tetragonal PdCu₈ in I4/mmm, (100) face, slab thickness = 3.8 Å; HISS (remark: doubtful: the k-mesh, or the interpolation on it, may be too coarse); work function φ 4.32 eV
tetragonal Ti₂Ag₅ in I4/mmm, (110) face, slab thickness = 4.1 Å; DFT (r2SCAN); calculated band gap Eg 0.00 eV
tetragonal ordered Sr₀.₇₅Ca₀.₂₅Ag in P4/mmm, In-on-Ag substitution, sublattice concentration 1/16; PET-OMat-S (machine-learned potential); substitutional energy -0.33 eV
monoclinic Zr₂Mo₃Si₄ in P2₁/c, (010) face, slab thickness = 13.4 Å; DFT (r2SCAN); mean nearest-neighbour distance 2.530 angstrom; geometric slab thickness excluding atomic radii 12.08 angstrom; smallest interatomic separation 2.378 angstrom